Simulation summary

With DFT-HSE06, we obtain for an N vacancy with added 2 F near the interface of Si2N2O on Si(001) (0.2 Å into the Si from interface 1) (remark: one site in one model; the defect moves or rebonds away from this site; not checked against measurements) a binding energy against dissociation into 2 free F atoms (positive = bound), with charge +1 conserved of 10.60 eV, a dissociation energy into 2 free F atoms, Fermi level at the VBM of Si of 10.75 eV and a binding energy vs. 2 free F atoms (bound if > 0), Fermi energy at the centre of the Si gap of 10.60 eV.

With HISS, we obtain for a regular Si–Si bond carrying 2 additional F atoms, near the SiO2/Si-strained Si0.5Ge0.5(001) interface (1.6 Å into the Si0.5Ge0.5 from interface 1) (remark: one site in one model; its depth differs with its charge; not checked against measurements) a binding energy against dissociation into 2 free F atoms (positive = bound), with charge 0 conserved of 9.53 eV, an Eb relative to 2 isolated F atoms (Eb > 0 if bound), EF at the valence band maximum of Si0.5Ge0.5 of 9.53 eV, a binding energy of 2 F atoms with respect to free atoms, positive for bound, Fermi level at the middle of the Si0.5Ge0.5 band gap of 9.53 eV and a binding energy relative to 2 atomic F (positive if bound), EF = E_VBM + Eg of Si0.5Ge0.5 of 9.53 eV.

Calculations on an O vacancy with added 2 F near the interface of Si4O5N2 on Si(001) (4.7 Å into the amorphous Si4O5N2 from interface 1) with DFT-r2SCAN (remark: one site in one model; the defect moves or rebonds away from this site; its rebonding leaves an atom further out short of a bond; its depth differs with its charge; not checked against measurements) yield a dissociation energy into 2 free F atoms, Fermi level at the VBM of Si of 12.77 eV.

With DFT-r2SCAN, we obtain for a V_N–2F complex near the Al2O3/Al0.25Ga0.75N(0001) interface (1.5 Å into the Al0.25Ga0.75N from interface 1, the Ga face, (0001), of Al0.25Ga0.75N against Al2O3) (remark: one site in one model; the defect moves or rebonds away from this site; not checked against measurements) a binding energy against dissociation into 2 free F atoms (positive = bound), with charge +2 conserved of 7.12 eV and a binding energy relative to 2 atomic F (positive if bound), EF = E_VBM + Eg of Al0.25Ga0.75N of 9.83 eV.

With DFT-r2SCAN, we obtain for a near-interface O vacancy complexed with 2 F atoms for SiO2 on the polar faces of GaN (1.4 Å into the amorphous SiO2 from interface 2, the N face, (000-1), of GaN against SiO2) (remark: one site in one model; not checked against measurements) a binding energy against dissociation into 2 free F atoms (positive = bound), with charge 0 conserved of 10.08 eV and a binding energy relative to 2 atomic F (positive if bound), EF = E_VBM + Eg of GaN of 10.08 eV.

Calculations on an O vacancy with added 2 F near the interface of amorphous Al2O3 on monolayer MoS2 (1.5 Å into the amorphous Al2O3 from interface 1) with HSE06+D3(BJ) (remark: one site in one model; not checked against measurements) yield a binding energy against dissociation into 2 free F atoms (positive = bound), with charge 0 conserved of 12.46 eV.

Calculations on an O vacancy with added 2 F near the interface of monoclinic HfO2(001) on amorphous SiO2 (0.8 Å into the monoclinic HfO2 from interface 2) with HISS (remark: one site in one model; not checked against measurements) yield a binding energy against dissociation into 2 free F atoms (positive = bound), with charge 0 conserved of 13.13 eV and a binding energy (positive if bound) relative to 2 free F atoms (Fermi level at the CBM of monoclinic HfO2) of 12.74 eV.

Calculations on an N vacancy with added 2 F near the interface of Si3N4 on the polar faces of GaN (1.4 Å into the GaN from interface 1, the Ga face, (0001), of GaN against Si3N4) with DFT-HSE06 (remark: one site in one model; the defect moves or rebonds away from this site; not checked against measurements) yield a binding energy against dissociation into 2 free F atoms (positive = bound), with charge +1 conserved of 8.59 eV, a binding energy against dissociation into 2 free F atoms (positive = bound), with charge 0 conserved of 8.26 eV, an Eb relative to 2 isolated F atoms (Eb > 0 if bound), EF at the valence band maximum of GaN of 7.70 eV and a binding energy of 2 F atoms with respect to free atoms, positive for bound, Fermi level at the middle of the GaN band gap of 8.59 eV.